According to PBEsol+SOC, Co2ZnMnSe4 in P-42m, #111 has a largest orbital moment on one atom, in size of 0.165 μB.

According to HSE12, ZnCd2MgTe4 in Pmm2, #25 has an electron effective mass of 0.13 m_e.